Simulation summary

* SiI2N(CH3)2(ads) → N(CH3)2(ads) + SiI2(ads) on C54-phase TiSi2(111) with Si termination: r2SCAN+rVV10//rev-vdW-DF2 (remark: the same calculation in rev-vdW-DF2 missed its lab check) activation barrier from the adsorbed reactant 0.64 eV
* aqueous conversion of [In(CH4N2S)(H2O)5]³⁺ (octahedral, singlet, ligand bound by 1 S) to [In(CH4N2S)(H2O)6]³⁺ (pentagonal bipyramidal, singlet, ligand bound by 1 S), balanced by liquid water; ligand, in any protonation state: thiourea: PBE0-D3(BJ)/SMD//B3LYP-D4 with no outer waters (remark: not checked against measurements) standard Gibbs energy change at 25 °C 23.4 kJ/mol
* an O vacancy with added F near the interface of amorphous Al2O3 on amorphous In3GaZn2O8, 2.2 Å into the amorphous Al2O3 from interface 1: HISS (remark: one site in one model; shallow levels aren't counted) stable charge across the gap of amorphous In3GaZn2O8 1 e
* a-In–Ga–Zn–O with cation ratio In:Ga:Zn = 2:1:1, O atom (bonded to 1 In, 1 Ga and 2 Zn at 1.89 to 2.14 Å), defect-free, quenched sample 7: r2SCAN with semicore states (remark: such values missed their lab check; a learned potential made the glass) quadrupole coupling C_Q of ¹⁷O 3.28 MHz
* NH3/Ir(111) with 1.2 EtCp nm⁻² preadsorbed, 1.61 nm² cell: r2SCAN+rVV10//rev-vdW-DF2 (remark: the same calculation in rev-vdW-DF2 missed its lab check on clean surfaces) adsorption energy (negative if bound) -1.19 eV
* wurtzite-type AlN with boron substituted on 8.33% and lutetium on 8.33% of the cation sites, stress-free, one quasi-random Al40B4Lu4N48 cell: r2SCAN meta-GGA (remark: the same calculation in r2SCAN+rVV10 missed its lab check) optical permittivity perpendicular to c 4.53, optical permittivity along c 4.66
* Aurivillius-phase SrBi2Ta2O9 (space group Cmc2_1), hydrogen interstitial (H_i): r2SCAN meta-GGA Bader charge of the H atom (defect charge +1) 0.57 e, Bader charge of the H atom (defect charge -1) -0.45 e
* NH2/H-terminated Si(100)-(2×1) (one of each per dimer, all NH2 on the same side of the dimer row), surface N atom (bonded to 2 H and Si, and to Zr of the adsorbate; 0.1 Å above the adsorbate-free surface's top heavy atom; one of 2 alike) beside intact adsorbed ZrCl4, coverage 0.85 per nm²: r2SCAN on r2SCAN+rVV10 geometries Bader charge of N (ground state) -1.61 e, Bader charge of N (with the core hole, counting its charge) -1.51 e
* amorphous SiO2 with 4.1×10¹⁴ OH/cm², reaction MoF6 → MoF5* + F* at a full inhibitor layer of acetylacetone (enol) (bound by Hacac → C5H7O2* + H*; 0.7 per nm²), 1.45 nm² cell: optB88-vdW//r2SCAN+rVV10 (remark: not checked against measurements; from a constrained structure, not a true saddle; one patch of a glass that a learned potential made; the slab has a lower form) transition-state energy (relative to the separated reactants) 0.17 eV, activation barrier (from the adsorbed state) 1.02 eV
* organosilicate glass (SiCOH) with one methyl group to three Si (modelled as Si30C10O55H30), reaction Si-CH3 + NH3 → Si-NH2 + CH4 of one molecule with one Si-CH3 bond, mean over 3 typical bonds: r2SCAN+rVV10 (remark: barely checked against measurements; the glass is a bond-switching model; probably about 0.2 eV too low, to judge by coupled cluster on molecules) transition-state energy (relative to the free gas and the empty glass) 2.10 eV, activation barrier (from the molecule's lowest state beside the bond) 2.46 eV
* wurtzite Al0.67Sc0.33N doped with Hf (6.25% of cation sites), charge-compensated by cation vacancies (2.08% of cation sites), stress-free, one quasi-random Al28Sc16Hf3N48 cell: DFT-LDA static permittivity perpendicular to c (at fixed strain) 10.18, static permittivity along c (at fixed strain) 15.43
* amorphous HfO2 with 6.7×10¹⁴ OH/cm², reaction O-H* + Hf(NMe2)4 → O-Hf(NMe2)3* + HNMe2 (Hf(NMe2)4 = tetrakis(dimethylamido)hafnium) at a full inhibitor layer of bis(dimethylamino)dimethylsilane (bound by SiMe2(NMe2)2 + H* → SiC4H12N* + C2H7N; 1.7 per nm²), 1.19 nm² cell, gas at 10 Pa: transition-state theory on HSE06-D3(BJ)//r2SCAN+rVV10 (remark: not checked against measurements; from a constrained structure, not a true saddle; includes a rearrangement of the surface; one patch of a glass that a learned potential made; the top may be a constrained point on the way into the layer; with estimated vibrations) Arrhenius activation energy of the reaction from the adsorbed state (250 °C) 1.19 eV, log10 of the rate constant of the reaction from the adsorbed state in s⁻¹ (250 °C) -4.0, log10 of the reverse rate constant in s⁻¹ (250 °C) 0.1, log10 of the reaction probability per collision (250 °C) -14.3